When a defect pair of Si-site Hf and Si-site P in β-silicon nitride (charge -3, atom: Hf with 6 N at 1.94 to 2.85 Å, part of the defect) is calculated with PBEsol ΔSCF on r²SCAN geometries (remark: such values missed their lab check, which had only other elements; the frozen core may make Hf's shifts 10 to 20% too large), the Hf 4f core-level shift with respect to Hf_Si in the 0 charge state is -1.77 eV. When a P atom (bonded to 3 O and C) of intact adsorbed BuPO3H2 on pristine Cu(111) (coverage 0.67 × 10¹⁴ cm⁻²) is calculated with r²SCAN+rVV10, the smallest bond length d(P–O) is 1.49 Å, the maximum bond distance r<sub>max</sub>(P–O) is 1.58 Å, the phosphorus–carbon bond length is 1.78 Å and the vertical distance above the highest heavy atom of the adsorbate-free surface is 3.2 Å. When the gas-phase ligand exchange AlH2Cl + BH3 → AlH3 + BH2Cl is calculated with collision-limit rate theory on CCSD(T)//ωB97X-D3(BJ) (remark: not checked against measurements; no saddle was found, and the real rate may be far lower; the pair may be trapped as a complex), the upper limit to log₁₀ k at 100 °C (high-pressure limit, k in cm³ molecule⁻¹ s⁻¹) is -18.6, the upper limit to log₁₀ k at 200 °C (high-pressure limit, k in cm³ molecule⁻¹ s⁻¹) is -16.6, the upper limit to log₁₀ k at 300 °C (high-pressure limit, k in cm³ molecule⁻¹ s⁻¹) is -15.3 and the upper limit to log₁₀ k at 400 °C (high-pressure limit, k in cm³ molecule⁻¹ s⁻¹) is -14.3. When the rearranged defect that began as N on Os's site in osmium monosilicide in Pm-3m is calculated with RPBE (remark: not checked against measurements; a host atom left its site as it relaxed), the ΔE<sub>f</sub> relative to the most stable N site (Os-rich limit set by E<sub>f</sub> = 0 for a native defect) is 1.82 eV, the ΔE<sub>f</sub> relative to the most stable N site (Si-rich limit set by E<sub>f</sub> = 0 for a native defect) is 0.00 eV and the E<sub>f</sub> − E<sub>f</sub>,min for N sites at mid-range chemical potentials is 0.00 eV. When an In atom (bonded to 6 O; 2.66 Å from the defect) at an O vacancy (charge +2; the missing O was bonded to 3 In; nearest metals In at 2.7 Å, In at 2.7 Å, Ga at 2.8 Å, In at 2.9 Å and In at 3.2 Å) in amorphous In-Ga oxide (In:Ga = 1:1) is calculated with r2SCAN (remark: such values missed their lab check, which had only other elements; a learned potential made the glass), the C_Q(¹¹⁵In) is -386 MHz and the asymmetry parameter of the nuclear quadrupole interaction is 0.86. We ran r2SCAN on an O atom (bonded to 1 In and 3 Zn; 2.99 Å from the defect) at an O vacancy holding two H (charge +2; as one H on metal and a hydroxyl; the missing O was bonded to 2 In and 2 Zn; nearest metals Zn at 1.9 Å, In at 2.4 Å, Zn at 2.7 Å, In at 2.7 Å and Zn at 3.1 Å) in amorphous In-Zn oxide (In:Zn = 1:2) (remark: not checked against measurements; a learned potential made the glass; without the cell's charged background, about 0.2 eV higher per unit of positive charge; with the core hole its sign may differ) and found that its O 1s binding energy shift in the initial-state approximation, relative to the O mean in the pristine film is 0.19 eV and its defect-induced initial-state shift in the O 1s binding energy of the same atom is 0.36 eV. When the band of the wag of CH2 bonded to C and Zn (mixed with the rock of CH3 bonded to C; one mode per cell) at the reacting site after the step Hf-O-H* + ZnEt2 → Hf-O-ZnEt* + C2H6 (earlier: HfCl4 binds at O-H and loses Cl as HCl, then H2O replaces the grafted group's Cl with OH, releasing HCl (three times)) on OH-terminated α-cristobalite SiO<sub>2</sub>(101) with 4.9 single Si-OH groups per nm² (1.6 nm² surface cell) is calculated with r²SCAN+rVV10 (remark: the product may have lower forms), the relative contribution of the named vibration to the band is 53 %. When the reaction Si-O + H2 → Si-H + H-O of one molecule with one Si-O bond in amorphous Si4O5N2 (at one 1.65 Å bond picked for a low transition state and for a low product, with the attacked Si bonded to 2 O and 2 N, and the leaving O to 2 Si at an angle of 91° to the bond) is calculated with r²SCAN+rVV10 (remark: a learned potential made the glass; other bonds change too), the ZPE(TS) − ZPE(free gas) − ZPE(empty glass) is 0.14 eV. When an O atom (bonded to 2 In and 1 Ga; to 3 In and 1 Ga without the defect; 2.59 Å from the defect) at an O vacancy with one H 3.6 Å away (charge -1; as H on metal; the missing O was bonded to 3 In; the metals nearest to the vacant site are Ga at 1.7 Å, In at 1.7 Å, In at 2.3 Å, In at 3.1 Å and In at 3.1 Å) in a-InGaZnO (In:Ga:Zn = 3:1:1) is calculated with HSE06 on r²SCAN geometries (remark: such values missed their lab check; a learned potential made the glass; it may ionize in a larger cell; metals trap two of the electrons, and in HSE06 such forms are almost never as stable as charge +1), the ¹⁷O NMR quadrupolar coupling parameter C_Q is 5.03 MHz. When an ordered monolayer of the thiol C11H22S (R-SH → RS* + H*, R = undec-10-enyl, H* on a surface anion) on uncoated GaN(10-10) substrate (Γ = 2.43 molecules nm⁻², 2/cell) is calculated with BEEF-vdW on rev-vdW-DF2 geometries (remark: not checked against measurements), the average reaction energy per adsorbate (uncoated surface and gas as reference, negative = favourable) is -3.11 eV. We ran PBEsol on the band of the C-H stretch of CH3 bonded to N (the 6th highest in wavenumber of 6 such; one mode per cell) at the reacting site after the step Hf(NMe2)4 → Hf(NMe2)3* + NMe2* on adsorbate-free AlN(10-10) (0.9 nm² surface cell) (remark: not checked against measurements; the product may have lower forms) and found that its infrared band strength per cell for out-of-plane polarisation is 34 km/mol. We ran r²SCAN+rVV10 on a 6-atom Co cluster on hydroxylated monoclinic HfO2(-111), with 2.3 terminal OH and 2.3 bridging OH per nm² (unreacted with the surface) (remark: this method missed its lab check; rests on an intact structure that is metastable against reacting with the surface) and found that its energy of the heaped or upright form relative to the flat-lying form is -0.43 eV. When an O atom (bonded to 3 In and 1 Zn; 3.46 Å from the defect) at interstitial H (charge +1; as a hydroxyl; nearest metals Zn at 2.3 Å, In at 2.6 Å, In at 2.7 Å, In at 2.7 Å and In at 2.8 Å) in amorphous oxide of In and Zn in the atomic ratio 2:1 is calculated with r2SCAN (remark: such values missed their lab check; a learned potential made the glass; the structure isn't a minimum in HSE06; the sign means little, as η is near 1), the ¹⁷O NMR quadrupolar coupling parameter C_Q is -1.48 MHz and the asymmetry parameter of the nuclear quadrupole interaction is 0.93. When the reaction I(g) → I(surface) on initially bare Si(100), with buckled dimers (p(2×2)), after adsorbing 13.5 I per nm² (1.18 nm² cell) is calculated with r²SCAN+rVV10 (remark: this method missed its lab check on metals; a rebuilt layer, which a real surface needn't reach), the average reaction energy from zero to this coverage is -2.10 eV. When Ni_1 on Rh(100) is calculated with transition-state theory on r²SCAN+rVV10 (remark: this method missed its lab check on barriers; the program warned about an electronic state; the prefactor is assumed, and may be tenfold off), the single-path rate of place exchange between adatom and surface atom at 25 °C is 3.5e-10 s⁻¹, the single-path rate of place exchange between adatom and surface atom at 100 °C is 9.4e-06 s⁻¹, the single-path rate of place exchange between adatom and surface atom at 250 °C is 1.1 s⁻¹ and the single-path rate of place exchange between adatom and surface atom at 400 °C is 670 s⁻¹. When gaseous W(C6H6)(CO)2 (name: (benzene)dicarbonyltungsten) is calculated with binary-encounter-Bethe (BEB) theory on G0W0 levels//ωB97X-D3(BJ) (remark: not checked against measurements), the total electron-impact ionization cross section at 50 eV is 26.6 Å², the total electron-impact ionization cross section at 70 eV is 27.9 Å², the total electron-impact ionization cross section at 100 eV is 27.1 Å², the total electron-impact ionization cross section at 200 eV is 21.6 Å², the total electron-impact ionization cross section at 500 eV is 12.7 Å² and the total electron-impact ionization cross section at 1000 eV is 7.72 Å². We ran PBEsol ΔSCF on r²SCAN+rVV10 geometries on an In atom (bonded to 3 Cl, and to Ir of the surface) of intact adsorbed InCl3 on pristine Ir(111) (coverage 0.98 × 10¹⁴ cm⁻²) (remark: not checked against measurements; at best metastable, as a reacted form is lower) and found that its XPS chemical shift of In 3d5/2 vs. In bonded to 3 Cl in InCl<sub>3</sub>(g) (adsorbate-free surface work function added) is -3.50 eV. We ran LDA on perovskite BaZrO3 with 6 Sn for Zr in 8 formula units (one quasi-random cell, stress-free, space group P4/mmm, pseudocubic axes a ≤ b ≤ c, single domain at 0 K and fixed strain) (remark: the same calculation in r2SCAN+rVV10 missed its lab check; its symmetry isn't settled) and found that its mean zero-frequency dielectric permittivity ε(0) is 24.2, its static dielectric tensor component ε<sub>aa</sub> is 23.9, its static dielectric constant along b is 23.9 and its ε<sub>c</sub>(0) is 24.8. When the C–vacancy pair in diamond-cubic germanium (at the measured lattice, charge -3, C3v symmetry, local vibrational mode: the only one, 2-fold degenerate) is calculated with r2SCAN (remark: a nearby empty level may soften the modes too much), the harmonic wavenumber is 634 cm⁻¹, the harmonic wavenumber for a supercell of 64 lattice sites with single-k-point sampling is 629 cm⁻¹ and the harmonic frequency with ¹³C substituted for ¹²C at the defect C atom is 610 cm⁻¹. We ran PBEsol on O at the Σ5 (310)[001] symmetric tilt grain boundary in fcc Al (0.99 solute atoms per nm²) (remark: the same calculation in r2SCAN missed its lab check) and found that its segregation energy at the most favorable segregation site, referenced to the lowest-energy bulk Al site (negative means segregation is favorable) is -0.13 eV. We ran RPBE//rev-vdW-DF2 on CH adsorbed on Si-terminated tetragonal WSi2(112) precovered with 12.1 N per nm² (1.24 nm² cell) (remark: the same calculation in rev-vdW-DF2 missed its lab check on clean surfaces; the surface itself rearranges; the layer rearranges into a higher form than its reference, and a lower one may exist; the layer has a lower arrangement that the search missed; may include a further rebuilding of the surface) and found that its formation energy with CH<sub>4</sub>(g) and H<sub>2</sub>(g) as reference states is 1.45 eV and its adsorption energy difference from the bare surface (positive if weaker) is 0.31 eV. We ran r2SCAN on an O atom (bonded to 1 In and 2 Ga at 1.82 to 2.04 Å) in a-InGaZnO (In:Ga:Zn = 1:2:1) (defect-free quenched configuration #8) (remark: such values missed their lab check; a learned potential made the glass; the sign means little, as η is near 1) and found that its ¹⁷O NMR quadrupolar coupling parameter C_Q is -3.61 MHz and its asymmetry parameter of the nuclear quadrupole interaction is 0.98. When the aqueous species Zr(C<sub>2</sub>H<sub>3</sub>O<sub>3</sub>)(OH)(H<sub>2</sub>O)<sub>5</sub>²⁺ (dodecahedral, singlet, ligand bound by 1 alcohol OH and 1 carboxyl O, protonated at coordinated alcohol O; ligand, in any protonation state: glycolate) is calculated with B3LYP-D4/C-PCM with 12 explicit outer waters, the mean coordination bond length ⟨Zr–O(carboxyl)⟩ is 2.169 Å, the average of the Zr–OH(alcohol) bond lengths is 2.343 Å, the d<sub>avg</sub>(Zr–OH) is 2.037 Å, the average Zr–OH₂ bond length is 2.269 Å, the number of H-bonds donated to outer-shell waters is 11 and the no. of H-bonds accepted from outer H₂O is 3. When a Zn atom (bonded to 4 O at 1.96 to 2.07 Å) in amorphous oxide of In and Zn in the atomic ratio 1:5 (defect-free quenched configuration #5) is calculated with HSE06 on r²SCAN geometries (remark: such values missed their lab check; a learned potential made the glass), the ⁶⁷Zn quadrupolar coupling constant C_Q is 16.9 MHz. We ran LC-ωPBE-D3(BJ)/SMD//B3LYP-D4 on H<sub>2</sub>O<sub>2</sub> + GeH<sub>2</sub>F(SiH<sub>3</sub>) → H<sub>2</sub>O + GeH<sub>2</sub>F(OSiH<sub>3</sub>) (in water) (in pure water, 1 M undissociated molecules, continuum solvation only) (remark: checked against only a few measurements) and found that its Gibbs free energy change for the reaction at 25 °C is -440.6 kJ mol⁻¹. When gaseous NbCl5(OMe2) (name: pentachloro(dimethyl ether)niobium) is calculated with G0W0@ωB97X-D3(BJ)//ωB97X-D3(BJ) (remark: not checked against measurements), the E<sub>B</sub> of occupied level 19 (numbered from the HOMO, degenerate levels grouped) is 24.5 eV, the E<sub>B</sub> of occupied level 20 (numbered from the HOMO, degenerate levels grouped) is 25.0 eV and the E<sub>B</sub> of occupied level 21 (numbered from the HOMO, degenerate levels grouped) is 33.4 eV. We ran r²SCAN+rVV10 on a gain peak (mostly the rock of CH3 bonded to C) in the infrared difference spectrum (after less before, reacting groups only, field normal to the surface, 20 cm-1 line width) of the step AlMe2(OiPr) → AlMe(OiPr)* + Me* on bare Ru(0001) surface (1.0 nm² surface cell) (remark: such values missed their lab check in r2SCAN+rVV10; the product may have lower forms) and found that its harmonic wavenumber is 1116 cm⁻¹. When the gas-phase ligand exchange SiF4 + BCl3 → SiClF3 + BCl2F is calculated with r²SCAN-D4//ωB97X-D3(BJ) (remark: not checked against measurements), the heat of reaction ΔH at 298 K is -5.9 kJ mol⁻¹. We ran r2SCAN on interfacial Ag in the Ir(111)/Si<sub>3</sub>N<sub>4</sub>(0001) coincidence interface (beta polymorph of Si<sub>3</sub>N<sub>4</sub>) (one solute per 1.60 nm² of interface, lattice-matched at 25:3 surface cells with a 30° twist, mismatch strain of 3.2% and 3.2% taken up by Si<sub>3</sub>N<sub>4</sub>) (remark: not checked against measurements; an idealized interface, with no sites tried inside the Si3N4; the fracture surfaces are metastable; includes a transfer of charge that parted faces wouldn't have) and found that its free-surface segregation energy of a solute from a substitutional site in bulk Ir to the Si<sub>3</sub>N<sub>4</sub> fracture surface (negative if bound) is -0.93 eV. When the gas-phase abstraction MoH2(EtCp)2 + H → MoH2(cyclo[C(CHCH3)CHCHCHCH])(EtCp) + H2 is calculated with transition-state theory with Eckart tunneling on ωB97M-V//ωB97X-D3(BJ) (remark: not checked against measurements), the log10 of the fraction of collisions leading to reaction at 100 °C (high-pressure limit) is -5.8, the log10 of the fraction of collisions leading to reaction at 200 °C (high-pressure limit) is -5.1, the log10 of the fraction of collisions leading to reaction at 300 °C (high-pressure limit) is -4.6 and the log10 of the fraction of collisions leading to reaction at 400 °C (high-pressure limit) is -4.3. When a Cl atom (in Cl5Si2; bonded to Si; one of 5 alike) of the adsorbed product of the step O-H* + Si2Cl6 → O-Si(SiCl3)Cl2* + HCl (SiCl3 = trichlorosilyl) on (110) surface of GaAs with one OH group bound to each outermost gallium atom and one hydrogen atom to each outermost arsenic atom (coverage 0.74 × 10¹⁴ cm⁻²) is calculated with r²SCAN ΔSCF on r²SCAN+rVV10 geometries (remark: not checked against measurements; the surface is metastable, as it has a lower form; the product may have lower forms), the Cl 2p3/2 XPS chemical shift referenced to the Cl atom bonded to Si in the free Si<sub>2</sub>Cl<sub>6</sub> molecule is -1.17 eV, the Cl 2p3/2 CLS in the initial-state approximation, relative to Cl bonded to Si in isolated Si<sub>2</sub>Cl<sub>6</sub> molecules is -0.24 eV and the electronic relaxation part of the chlorine 2p3/2 XPS shift, referenced to Cl attached to Si in Si<sub>2</sub>Cl<sub>6</sub> vapour is -0.93 eV. When interstitial O near the interfaces of the HfO<sub>2</sub>/SiO<sub>2</sub> stack on Si(110) (3.5 Å into the amorphous HfO2 from interface 3, the second interface of SiO2 with HfO2, bonded to 1 Hf + 1 Si at charge 0, bonded to 2 Hf + 1 Si at charge -2) is calculated with HSE06 (remark: one site in one model; shallow levels aren't counted; its depth differs with its charge), the stable charge state throughout the Si band gap is -2 e.